DFT results

Crystal  Symmetry  System  Theory  Work function φ [eV]
tetragonal Al₃CuNi₂  P4/mmm  (001) surface plane, outermost layer Al, subsurface Ni, Al and Ni  DFT (r2SCAN)  3.91
tetragonal Ir₂NbTiLa  I4̄m2  (103) surface plane, outermost layer Ti, subsurface Ir  DFT (r2SCAN)  3.35
cubic AlZrAu₂  Fm3̄m  (111) surface plane, outermost layer Au, subsurface Zr  DFT (r2SCAN)  4.69
monoclinic Y₆P₂TeSe₃  C2/m  (001) surface plane, outermost layer half a plane of Te, subsurface Y  DFT (r2SCAN)  3.70
orthorhombic AuMgCa  Pnma  (100) surface plane, outermost layer Ca, subsurface Mg  DFT (r2SCAN)  2.81
triclinic Al₁₂Co₇  P1̄  (010) surface plane, outermost layer Al, subsurface Al and Co  DFT (r2SCAN)  4.51
cubic In₂Sr₆N  Fm3̄m  (100) surface plane, outermost layer Sr, subsurface 2 In  DFT (r2SCAN)  2.60
cubic Ga₄Ni₄Ca₃  I4̄3m  (110) surface plane, outermost layer half a plane of Ca, subsurface Ga  DFT (r2SCAN)  2.74
tetragonal ZnIr₄Sc₃  P4/mmm  (001) surface plane, outermost layer Ir, subsurface Sc  DFT (r2SCAN)  4.48
cubic Pt₄LaGe₁₂  Im3̄  (100) surface plane, outermost layer 4 Ge, subsurface 4 Pt  DFT (r2SCAN)  4.75
monoclinic AgMg₁₁La  C2/m  (010) surface plane, outermost layer half a plane of Mg, subsurface 2 Mg and 2 Mg  DFT (r2SCAN)  3.38
NiAs-type BiNi  -  (0001) surface plane, outermost layer Ni, subsurface Bi  DFT (r2SCAN)  4.30
LaAg3Al2  P6/mmm  (0001) surface, ending in 3 Ag over LaAl2  DFT (r2SCAN)  4.37
monoclinic Pt₅RhBa₁₂  C2/m  (001) surface plane, outermost layer 3 Ba, subsurface RhPt₂  r²SCAN+rVV10  2.40
monoclinic Pd₄Fe₃  C2/m  (100) surface plane, outermost layer Fe, subsurface Pd  DFT (r2SCAN)  4.26
tetragonal TaP  I4₁md  (001) surface plane, outermost layer P, subsurface Ta  DFT (r2SCAN)  5.62
tetragonal AlPt₂TiSr  I4̄m2  (103) surface plane, outermost layer Ti, subsurface Pt  DFT (r2SCAN)  3.27
orthorhombic In₆ScY₅  Immm  (011) surface plane, outermost layer half a plane of Y, subsurface In, Y and In  DFT (r2SCAN)  3.31
monoclinic Tb₁₆B₄Br₂₃  C2/m  (111̄) surface plane, outermost layer Br (out of 3 Br), subsurface Br, Br, Tb, 2 Br (out of 3 Br) and Tb  r²SCAN+rVV10  3.88
Ce3Ni2B2N3  I4/mmm  (001) surface, ending in CeN over N  DFT (r2SCAN)  1.70
cubic Be₁₃Sr  Fm3̄c  (100) surface plane, outermost layer 2 Be, subsurface 2 Be and 5 Be  DFT (r2SCAN)  4.89
orthorhombic Zr₄GeN₂  Cmcm  (100) surface plane, outermost layer Zr₄GeN₂, subsurface Zr₄GeN₂  DFT (r2SCAN)  3.42
orthorhombic Ta₂As  Pnnm  (110) surface plane, outermost layer As, subsurface Ta  DFT (r2SCAN)  4.50
orthorhombic AlSc₃O  Cmcm  (001) surface plane, outermost layer Sc, subsurface O  DFT (r2SCAN)  3.33
Y3Rh2AgIn3  P-62m  (11-21) surface, ending in Ag over In  DFT (r2SCAN)  4.00
orthorhombic Co₂FeB  Pnma  (100) surface plane, outermost layer Fe, subsurface B  DFT (r2SCAN)  4.22
cubic Ru₂Yb₂O₇  Fd3̄m  (111) surface plane, outermost layer 3 O, subsurface O  DFT (r2SCAN)  5.98
hexagonal Rh₃Sc₃GeAs₂  P6̄2m  (112̄1) surface plane, outermost layer 2 As, subsurface 2 Sc  DFT (r2SCAN)  4.05
Fe6Ge5  C2/m  (110) surface, ending in FeGe over Ge  DFT (r2SCAN)  4.46
tetragonal Al₃Ru₄Ti  I4/mmm  (101) surface plane, outermost layer half a plane of Al, subsurface Ru, Al, Ru and Ti  DFT (r2SCAN)  4.58
hexagonal Ga₃Fe₂Ti₃  P6̄2m  (112̄0) surface plane, outermost layer 2 Fe, subsurface Ti  DFT (r2SCAN)  4.11
tetragonal Ga₁₀PdBa₂  I4/mmm  (101) surface plane, outermost layer Ga, subsurface Pd  DFT (r2SCAN)  3.73